| compound | case | theory | remark | result |
|---|---|---|---|---|
| Ru(CH2CHCHCH2)(CO)3* dissociation into Ru(CO)3* and CH2CHCHCH2* on Ru(0001) with 7.5 preadsorbed CO per nm² | cell cross-section 1.59 nm^2 | RPBE//rev-vdW-DF2 | the saddle has no imaginary mode on a rigid slab; the reactant is unbound in this method, so this means little | intrinsic activation energy of the surface step, from the adsorbed reactant 1.85 eV |
| MoOCl4* dissociation to MoOCl3* + Cl* on Cl/Mo(321) with an initial coverage of 7.2 Cl atoms/nm² | cell cross-section 1.11 nm^2 | RPBE//rev-vdW-DF2 | an adsorbed state may be short-lived; it may split as it lands; the saddle has no imaginary mode on a rigid slab; the layer rearranges into a higher form than its reference, and a lower one may exist; the reactant is unbound in this method, so this means little | intrinsic activation energy of the surface step, from the adsorbed reactant 0.21 eV |
| reaction Ir(cod)(Cp)* → Ir(Cp)* + cod* on Ir(100) | cod: 1,5-cyclooctadiene | rev-vdW-DF2 | this method missed its lab check; only an estimate, as no saddle converged | intrinsic activation energy of the surface step, from the adsorbed reactant 3.10 eV; transition-state energy relative to the gas-phase reactant 1.32 eV |
| Rh(100): SiHOC(CH3)(CHC(CH3)(O))* -> SiOC(CH3)(CHC(CH3)(O))* + H* | - | rev-vdW-DF2 | this method missed its lab check; the path may rise further; only an estimate, as no saddle converged | intrinsic activation energy of the surface step, from the adsorbed reactant 0.62 eV |